Calculated properties

the aqueous conversion of [Mo(C4H4O6)(H2O)3]⁺ (octahedral, quartet, ligand bound by 1 alcohol OH and 2 carboxyl O, protonated at alcohol O and coordinated alcohol O) to [Mo(C4H4O6)(H2O)4]⁺ (octahedral, quartet, ligand bound by 1 alcohol O and 1 carboxyl O, protonated at alcohol O and carboxyl O) (balanced by liquid water; ligand, in any protonation state: L-tartrate) was studied in PBE0-D3(BJ)/SMD//B3LYP-D4 with no outer waters (remark: not checked against measurements), where its standard Gibbs energy change at 25 °C equals 6.0 kJ/mol.